First-principles data

formula  space group  case  functional  remark  formation energy before relaxation [eV]  change in total magnetization [Bohr magnetons]
Sc₆FeTe₂  P6̄2m, hexagonal  neutral V(Te) center, Te-rich growth conditions  r2SCAN  -  4.41  -1.1
Pd3P2S8  P-3m1  neutral S vacancy, site 2d at 1/3 2/3 0.6, S-rich  r²SCAN+rVV10  -  1.19  0.0
CuAl2-type dimolybdenum boride  -  neutral V(Mo) center, Mo-rich growth conditions  r2SCAN  Another defect let the crystal relax to a form that is 6 meV per atom lower, so the crystal may be unstable, though in a metal so small a gain may come from the sampling of k-points  3.10  0.0
pyrite-type GeN2  Pa-3  neutral N vacancy, N-rich  r2SCAN  -  2.55  1
chromium nitride  P6̄m2, hexagonal  neutral V(N) center, N-rich growth conditions  r2SCAN  -  1.58  0.1
Y₅Ir₂O₁₂  C2/m, monoclinic  neutral V(O) center, under O-rich conditions, 4i site with fractional coordinates 0.0, 0, 0.32  r2SCAN  -  3.81  0.0
hexagonal barium zirconium selenide  P6₃/mmc, hexagonal  neutral V(Zr) center, Zr-rich growth conditions  r²SCAN+rVV10  Another defect let the crystal relax to a form that is 21 meV per atom lower, so the crystal is unstable at 0 K, and these numbers are for the undistorted form  7.61  0.0
C₁₇H₁₅CdNO₆  C2/c, monoclinic  neutral V(H) center, 8f (0.14, 0.41, 0.91), under hydrogen-rich growth conditions  r²SCAN+rVV10  -  2.29  1